r2SCAN on r2SCAN+rVV10 geometries run on clean (100) facet of the cubic polymorph of TaN (distorted structure), C atom (bonded to 2 H, C and Ga; one of 2 alike) of intact adsorbed GaEt3, coverage 0.65 per nm² (remark: the thin slab distorts; the surface is metastable, as it has a lower form; the hole is probably overscreened in this small cell) finished: Bader charge on C in the core-hole state, including the charge of the hole = -1.16 e, increase in the adsorbate's Bader electron population with the core hole (an overestimate of the charge transfer) = 0.36
r2SCAN on r2SCAN+rVV10 geometries run on amorphous Si3N4 with 4.3 F and 4.3 NH per nm², C atom (in CO; bonded to O, and to N and Si of the surface) of reacted CO (inserted into a surface Si-N bond), coverage 0.86 per nm² (remark: one small patch, and a learned potential made the glass; the surface is metastable, as it has a lower form; other products may be lower) finished: ground-state Bader charge of C = 0.84 e
r2SCAN on r2SCAN+rVV10 geometries run on NH-terminated TiN(111) (1 ML of NH on the sites of the next N layer), C atom (in C4H12NSi; bonded to 3 H and C; one of 2 alike) of the adsorbed product of the step N-H* + SiH2(NEt2)2 → N-SiH2(NEt2)* + HNEt2, coverage 1.08 per nm² (remark: an idealized termination; the product may have lower forms; the hole is probably overscreened in this small cell; a charge-transfer final state, so the main line may lie higher) finished: Bader charge on C in the core-hole state, including the charge of the hole = -1.19 e, increase in the adsorbate's Bader electron population with the core hole (an overestimate of the charge transfer) = 0.70
r2SCAN on r2SCAN+rVV10 geometries run on hydroxylated α-Al2O3(0001), with 15.3 bridging OH per nm², C atom (in C4H12N2Sb; bonded to 3 H and N; one of 4 alike) of the adsorbed product of the step O-H* + Sb(NMe2)3 → O-Sb(NMe2)2* + HNMe2, coverage 0.73 per nm² (remark: the product may have lower forms; less sure, as electrons probably drifted into a level that the hole pulls down) finished: Bader charge on C in the core-hole state, including the charge of the hole = -0.74 e, increase in the adsorbate's Bader electron population with the core hole (an overestimate of the charge transfer) = 0.12
r2SCAN on r2SCAN+rVV10 geometries run on α-cristobalite SiO2(101) with 4.9 single silanols per nm², C atom (in a molecule with no bond to the surface; bonded to 3 H and C) of intact adsorbed HNEtMe, coverage 0.61 per nm² (remark: at best metastable, as a reacted form is lower) finished: ground-state Bader charge of C = 0.01 e, Bader charge on C in the core-hole state, including the charge of the hole = -1.12 e, increase in the adsorbate's Bader electron population with the core hole (an overestimate of the charge transfer) = 0.06
r2SCAN on r2SCAN+rVV10 geometries run on clean Si(111) 2×2, adatom/rest-atom reconstructed, C atom (in CO; bonded to O, and to 2 Si of the surface) of reacted CO (inserted into a surface Si-Si bond), coverage 0.65 per nm² (remark: the real surface's full reconstruction is left out; other products may be lower; less sure, as electrons probably drifted into a level that the hole pulls down) finished: Bader charge on C in the core-hole state, including the charge of the hole = -0.48 e, increase in the adsorbate's Bader electron population with the core hole (an overestimate of the charge transfer) = 0.86
r2SCAN on r2SCAN+rVV10 geometries run on Ru(0001), with a quarter layer of O in hcp hollows (2×2), C atom (in C8H20N2Si; bonded to 3 H and C; C-C 1.52 Å) of reacted SiH2(NHtBu)2 (split into C8H20N2Si (on O and Ru) and 2 × H (on Ru)), coverage 0.57 per nm² (remark: other products may be lower) finished: ground-state Bader charge of C = -0.01 e, Bader charge on C in the core-hole state, including the charge of the hole = -1.10 e, increase in the adsorbate's Bader electron population with the core hole (an overestimate of the charge transfer) = 0.43
r2SCAN on r2SCAN+rVV10 geometries run on bare m-HfO2(001) surface, C atom (bonded to H, 2 C and Hf; one of 5 alike) of intact adsorbed HfCp(NMe2)3, coverage 0.95 per nm² (remark: the surface is metastable, as it has a lower form; partly dissociated, with a bond stretched by over 18%; a bond of the surface opens) finished: ground-state Bader charge of C = -0.17 e, Bader charge on C in the core-hole state, including the charge of the hole = -1.29 e, increase in the adsorbate's Bader electron population with the core hole (an overestimate of the charge transfer) = 0.16, spread of the C 1s initial-state shifts across like atoms (highest minus lowest) = 0.11 eV
r2SCAN on r2SCAN+rVV10 geometries run on hydroxylated monoclinic ZrO2(-111) surface (4.5 bridging OH/nm²), C atom (bonded to 2 H, N and C; one of 4 alike) of intact adsorbed SiH2(NEt2)2, coverage 0.75 per nm² (remark: a bond of the surface opens) finished: ground-state Bader charge of C = 0.32 e, Bader charge on C in the core-hole state, including the charge of the hole = -0.76 e, increase in the adsorbate's Bader electron population with the core hole (an overestimate of the charge transfer) = 0.15, spread of the C 1s initial-state shifts across like atoms (highest minus lowest) = 0.28 eV
r2SCAN on r2SCAN+rVV10 geometries run on clean (110) surface of tungsten, C atom (in C4H10AlO; bonded to H, O and 2 C) of the adsorbed product of the step AlMe2(OiPr) → AlMe(OiPr)* + Me*, coverage 0.88 per nm² (remark: the product may have lower forms) finished: ground-state Bader charge of C = 0.50 e, Bader charge on C in the core-hole state, including the charge of the hole = -0.56 e, increase in the adsorbate's Bader electron population with the core hole (an overestimate of the charge transfer) = 0.59